Computed values

DFT (r2SCAN) gives ordered Zr0.25Ti0.75Sb0.5As0.5 in P3m1, no. 156 a Zr 4d orbital occupancy per atom of 3.2, an occupied Zr 4d band center relative to the Fermi level of -2.70 eV, a Ti 3d orbital occupancy per atom of 3.0, an occupied Ti 3d band center relative to the Fermi level of -2.17 eV, a Sb 5s orbital occupancy per atom of 1.6 and an occupied Sb 5s band center relative to the Fermi level of -9.78 eV. r²SCAN+rVV10 predicts that Nb2PTe2 in R-3m, no. 166 has a Te 5p orbital occupancy per atom of 4.2 and an occupied Te 5p band center relative to the Fermi level of -3.12 eV. DFT (r2SCAN) gives Fe2NiAuN in P4/mmm, no. 123 an unscreened intraband plasma energy of 2.33 eV, a lowest bulk plasmon energy of 10.48 eV, a solar absorptivity of the opaque material of 48 %, a fraction of daylight transmitted by a 10-nm-thick film of 24 % and an avg. Im ε_inter for λ from 800 to 2500 nm of 32. DFT (r2SCAN) predicts that Ca2Ni3IrGa4 in P-4m2, no. 115 has an average partial charge on calcium by Bader partitioning of 1.41 e, an average partial charge on nickel by Bader partitioning of -0.59 e, an average partial charge on iridium by Bader partitioning of -1.23 e and an average partial charge on gallium by Bader partitioning of 0.04 e. DFT (r2SCAN) gives Li2Mg2IrAuIn2 in P-4m2 a magnitude of e²qQ/h at the In site of 151 MHz and a position of the highest-frequency peak in the indium NQR spectrum of 24.2 MHz. r²SCAN shifted to the HSE06 gap predicts that InOsO4 in P2_1/c, no. 14 has a static refractive index n(0) of 2.71, an ε_inf of 7.34, a n at 589 nm of 3.31, a static electronic birefringence of 0.348, an optical anisotropy Δn (589 nm) of 0.773 and a direct optical absorption onset E_onset at 1 μm⁻¹ of 1.80 eV. DFT (r2SCAN) predicts that YPt6In in P4/mmm has an ε2^inter(3 eV) of 13 and an ε2^inter(5 eV) of 8.1. DFT (r2SCAN) gives ScTaPt6 in P4/mmm, no. 123 a volume per atom of 15.7 Å³/atom.